- vacant S site in free-standing monolayer 2H-MoS2: dielectric-dependent range-separated hybrid r²SCAN favoured charge state q for E_F in the middle of the gap 0.00 e, highest thermodynamically stable charge state 1 e, minimum stable charge state -1 e
- gas-phase dissociative ionization e⁻ + SiH2=NH → SiH2 + NH⁺ + 2 e⁻, parent molecule: silanimine: B2GP-PLYP-D3(BJ)//ωB97X-D3(BJ) (remark: not checked against measurements; a ground state's spin is unsure) thermodynamic threshold energy at 0 K 18.19 eV
- Ti(NMe2)4 adsorbed on Si(100)-(2×1), with one H on each dimer atom, coverage 0.85 per nm², intact: r²SCAN+rVV10 closest nonbonded contact between adsorbate Ti and surface H 3.21 angstrom, largest change in d(Ti–N) from the free to the adsorbed molecule 0.015 angstrom
- β-trisilicon tetranitride, N-site C (C_N), charge 0, spin 1/2, on the N site with 3 Si at a mean 1.73 Å, about C3h symmetry, nucleus: Si with 3 N at 1.73 to 1.74 Å and 1 C at 1.81 Å, 1.81 Å from the atom with the most spin, mean of 3 alike: PBEsol on HSE06 geometries (remark: the isotropic part lacks core polarization) ²⁹Si a_iso 29.7 MHz, b(²⁹Si) (A∥ = a + 2b) -1.30 MHz